DFT results

| compound | symmetry | system | method | remark | result |
|---|---|---|---|---|---|
| aqueous-phase conversion of [Ga(C₆H₆O₇)(H₂O)₄]⁺ to [Ga(C₆H₅O₇)(H₂O)₃] with release of H₂O and H⁺ | - | ligand, in any protonation state: citrate | PBE0-D3(BJ)/SMD//B3LYP-D4 with no outer waters and a literature proton hydration energy | the same calculation in ωB97M-V/SMD missed its lab check; the method's mean absolute error on like measurements is 4.1 log units | pK_a at 25 °C -0.1 |
| amorphous SiO₂ with 4.1 OH/nm² | - | reaction SiMe(NMe2)3 → SiC7H21N3(H)* (in which the surface's O-H bond parts, with what it took from the surface in brackets; SiMe(NMe2)3 = tris(dimethylamino)(methyl)silane), 1.45 nm² slab cell, gas phase at 10 Pa | transition-state theory on optB88-vdW//r2SCAN+rVV10 | r2SCAN+rVV10 missed its lab check on sticking probabilities; one patch of a glass that a learned potential made; the adsorbed and transition states count from slightly different forms of the surface; the reference surface relaxed to a lower form; the slab has a lower form | activation energy for reaction out of the adsorbed state from the Arrhenius equation at 250 °C 0.18 eV; base-10 logarithm of the unimolecular rate constant from the adsorbed state in s⁻¹ at 250 °C 12.4; log10 of the forward turnover frequency in s⁻¹ at 250 °C, neglecting the reverse reaction 4.2 |
| Ge₂Rh₂Sr | I4/mmm | geometry optimized at the r²SCAN level | r2SCAN + Boltzmann transport with a constant mean free path | not checked against measurements | relative resistivity change in a transverse magnetic field (orbital effect, averaged over three axes, B times mean free path of 100 T nm) 0.67 %; relative resistivity change in a transverse magnetic field (orbital effect, averaged over three axes, B times mean free path of 1000 T nm) 18 %; orbital LMR at B × MFP = 100 T nm (mean of three axes) 0.14 %; orbital LMR at B × MFP = 1000 T nm (mean of three axes) 3.8 % |
| C at the Σ17 (410)[001] symmetric tilt grain boundary in fcc Cu | - | interstitial, 3.79 solute atoms per nm² | PBEsol + Landauer transport | the same calculation in r2SCAN missed its lab check on pure metals' clean boundaries; may not be converged | solute-induced increase in specific grain boundary resistance 0.397 fΩ m²; Sharvin-corrected specific resistance 0.525 fΩ m²; mean reflection coefficient for electrons 37.5 %; Landauer–Büttiker conductance per unit area 0.7132 ×10¹⁵ S/m² |